DFT results

formula & symmetry & system & functional & remark & result \\
\hline
free-standing puckered GeSe ML with C at one Se site & - & - & r2SCAN+rVV10+SOC & such values missed their lab check & (+/0) level relative to the valence band maximum -0.70 eV; donor ionization energy (+/0) 2.27 eV; ε(+1/0) vs. vacuum -5.67 eV; acceptor ionization energy (0/-) 0.89 eV; (0/-) level's depth below the conduction band minimum 0.67 eV; ε(0/-1) vs. vacuum -4.08 eV \\
GaN & - & Ge-vacancy pair ($\mathrm{Ge_{Ga}}$–$\mathrm{Va_{Ga}}$), most favourable atomic arrangement for each defect charge & DD-r2SCAN & its two charges lie on unlike sites or axes; not checked against measurements & acceptor ionization energy (0/-) 1.80 eV; pressure coefficient of ε(0/-1) − E$_{V}$ -1 meV/GPa; pressure dependence of the (0/-1) level depth below E$_{C}$, d(E$_{C}$ − E$_{T}$)/dP 39 meV/GPa \\
GeAsSe & Pnna & P on Se's site & DD-RSH-CAM & this method missed its lab check & (+/0) level relative to the valence band maximum 0.88 eV; donor ionization energy (+/0) 1.60 eV; acceptor ionization energy (0/-) 1.20 eV; (0/-) level's depth below the conduction band minimum 1.28 eV \\
4H-SiC & - & substitutional Ru impurity at the C site ($\mathrm{Ru_{C}}$), at the 2a Wyckoff position with 4 Si nearest neighbours, average distance 1.89 Å & DD-RSH-CAM & less sure for a partly filled d or f shell & (2+/+) level relative to the valence band maximum 0.74 eV; (2+/+) level's depth below the conduction band minimum 2.59 eV; (+/0) level relative to the valence band maximum 1.08 eV; donor ionization energy (+/0) 2.26 eV \\
monoclinic HfO$_{2}$ & P2$_{1}$/c, #14 & vacant Hf site ($\mathrm{Va_{Hf}}$), total magnetic moment 1 μB for q = -3 and 0 μB for q = -4 & HSE06 & one charge is never the lowest (negative U) & (3-/4-) level relative to the valence band maximum 1.91 eV; (3-/4-) level's depth below the conduction band minimum 3.81 eV \\
ZnSe & - & substitutional Ge impurity at the Se site ($\mathrm{Ge_{Se}}$) & HSE06 & a charge may not be stable; the host's gap may be too narrow & (2+/+) level relative to the valence band maximum 0.61 eV; (2+/+) level's depth below the conduction band minimum 1.81 eV; (+/0) level relative to the valence band maximum 0.70 eV; donor ionization energy (+/0) 1.72 eV \\
zinc-blende GeSi & F-43m & Au on Si's site & r2SCAN with HSE06 band edges & spin-orbit coupling matters here, and is left out; less sure for a partly filled d or f shell & acceptor ionization energy (0/-) 0.67 eV; (0/-) level's depth below the conduction band minimum 0.42 eV \\
h-BN & - & substitutional Cr impurity at the B site ($\mathrm{Cr_{B}}$) & HSE06 & less sure for a partly filled d or f shell; the host's gap may be too narrow; this method missed its lab check & (+/0) level relative to the valence band maximum 1.88 eV; donor ionization energy (+/0) 3.63 eV; acceptor ionization energy (0/-) 4.33 eV; (0/-) level's depth below the conduction band minimum 1.18 eV \\
C on Cl's site in free-standing monolayer ZrNCl (β) & - & - & rev-vdW-DF2 & such values missed their lab check & acceptor ionization energy (0/-) 1.99 eV; (0/-) level's depth below the conduction band minimum -0.08 eV; ε(0/-1) vs. vacuum -4.89 eV; (-/2-) level relative to the valence band maximum 3.03 eV; (-/2-) level's depth below the conduction band minimum -1.12 eV; ε(-1/-2) vs. vacuum -3.84 eV \\
beta-Si3N4 & P63/m & interstitial Ir, net spin 1 μB at charge -2 and 0 μB at charge -3, in a metastable form at charge -3 & r2SCAN & one charge is never the lowest (negative U); this method missed its lab check & (2-/3-) level relative to the valence band maximum 3.69 eV; (2-/3-) level's depth below the conduction band minimum 1.30 eV \\
monoclinic As$_{2}$Se$_{3}$ & - & substitutional Al impurity at the As site ($\mathrm{Al_{As}}$), Wyckoff position 4e, coordinated by 3 Se at 2.42 Å on average & DD-RSH-CAM & a charge may not be stable; a lower state may be missing & (0/2-) level relative to the valence band maximum 1.95 eV; (0/2-) level's depth below the conduction band minimum 0.24 eV \\
2H-WSe$_{2}$ & P6$_{3}$/mmc, #194 & substitutional Cr impurity at the W site ($\mathrm{Cr_{W}}$) & DD-RSH-CAM & less sure for a partly filled d or f shell; a charge may not be stable; this method missed its lab check & (-/2-) level relative to the valence band maximum 1.48 eV; (-/2-) level's depth below the conduction band minimum 0.03 eV \\
InAl7N8 & Cm & interstitial B, an ordered alloy & G₀W₀@r2SCAN + r2SCAN relaxation energies & a lower state may be missing; the host's gap may be too narrow; not converged with the cell's size; not checked against measurements & (2+/+) level relative to the valence band maximum 3.10 eV \\
rutile SnO$_{2}$ & P4$_{2}$/mnm, #136 & Mo interstitial ($\mathrm{Mo_{i}}$) & DD-RSH-CAM & a lower state may be missing; less sure for a partly filled d or f shell; the host's gap may be too wide; this method missed its lab check & (3+/2+) level relative to the valence band maximum 3.63 eV; (3+/2+) level's depth below the conduction band minimum 0.51 eV \\
cubic CeO$_{2}$ & - & Ru interstitial ($\mathrm{Ru_{i}}$) & DD-RSH-CAM & a lower state may be missing; less sure for a partly filled d or f shell; r2SCAN misplaces the host's 4f levels; this method missed its lab check & (4+/3+) level relative to the valence band maximum 2.24 eV; (4+/3+) level's depth below the conduction band minimum 2.90 eV; (3+/2+) level relative to the valence band maximum 2.64 eV; (3+/2+) level's depth below the conduction band minimum 2.50 eV \\
MgAl$_{2}$O$_{4}$ spinel & Fd$\bar{3}$m, #227 & substitutional B impurity at the O site ($\mathrm{B_{O}}$) & G₀W₀@r2SCAN + r2SCAN relaxation energies & an unsure finite-size correction; the host's gap may be too narrow; not converged with the cell's size; not checked against measurements & (5+/3+) level relative to the valence band maximum 3.17 eV; (3+/2+) level relative to the valence band maximum 4.64 eV \\